Calculated properties

formula  symmetry  method  remark  result
Ta3Mo3Ga2C4  P3m1  DFT-PBE  doubtful: it includes the strain energy of another functional's geometry  formation energy -0.40 eV per atom
CaMn2Se3  P-3m1  PET-OMat-S (machine-learned potential)  not the ground state  elastic constant C44 30.99 GPa; Poisson's ratio (Hill average) 0.280; longitudinal speed of sound in a polycrystal 4.559 km/s; transverse speed of sound in a polycrystal 2.518 km/s; elastic Debye temperature 296.7 K